[PW91] Li4SiGeO6 (Cm): cell volume per atom = 11 Å3/atom